First-principles data

We ran r2SCAN with semicore states on an O atom (bonded to 1 In and 3 Zn at 1.91 to 2.13 Å) in amorphous InGaZnO4 (defect-free, quenched sample 1) (remark: such values missed their lab check; a learned potential made the glass) and found that its quadrupole coupling C_Q of ¹⁷O is -1.21 MHz.